Simulation summary

Crystal  System  Method  Remark  Phonon frequency (below which 50% of the heat is carried) [THz]  Phonon mean free path (below which 50% of the heat is carried) [nm]
3C-SiC  interstitial Cl atom, BTE-RTA, T = 300 K, q = +1, n_def = 1e20 cm⁻³, carrier-phonon scattering not included  r2SCAN + T-matrix and Boltzmann transport  this method missed its lab check on dopants that give free carriers; the defect's scattering is probably a little low; may not be converged in the phonon mesh  2.1  2500